* underdense amorphous InGaZnO$_4$ of density 4.75 g/cm³, O atom (bonded to 1 In and 2 Zn; 2.62 Å from the defect) at interstitial H (charge -1; as a hydroxyl; nearest metals Ga at 2.5 Å, Zn at 2.5 Å, Ga at 2.9 Å, Zn at 2.9 Å and Zn at 3.2 Å): r²SCAN (remark: not checked against measurements; a learned potential made the glass; metals trap two of the electrons, and in HSE06 such forms are almost never as stable as charge +1; includes a lasting rearrangement of the glass; without the cell's charged background, about 0.2 eV higher per unit of positive charge; with the core hole its sign may differ) O 1s XPS binding energy shift (initial-state approximation) referenced to the mean of all O sites in the defect-free film -0.82 eV, initial-state chemical shift of the O 1s XPS binding energy from the same atom's defect-free value -0.07 eV